| formula | space group | system | theory | result |
|---|---|---|---|---|
| orthorhombic ordered Si₀.₅Ge₀.₂₅Sn₀.₂₅ | Fmm2, no. 42 | -0.5% uniaxial strain along [010] | GGA-PBEsol | volume per atom 25.2 Å³/atom |
| Ag2CuAl | I-4m2 | - | AM05 | enthalpy of formation -0.08 eV per atom |